Within r²SCAN, TaMo in Fd-3m is found to have a theoretical density of 13.76 g/cm3, an average nearest-neighbour interatomic distance of 2.790 Å, a lattice parameter a of 6.442 Å and a mean distance d_avg of the 8 nearest atoms from the Ta site of 2.790 Å.

In experiments on ScVO4 (I41/amd), the density is 3600 kg/m³. scandium vanadate (ScVO₄) in P2/c was studied in PBEsol, where its theoretical density equals 4.405 g/cm3, its average nearest-neighbour interatomic distance equals 1.826 Å, its lattice parameter a equals 4.746 Å, its unit-cell parameter b equals 5.194 Å, its lattice parameter c equals 4.933 Å and its angle between the a and c axes of the conventional cell equals 97.55 deg.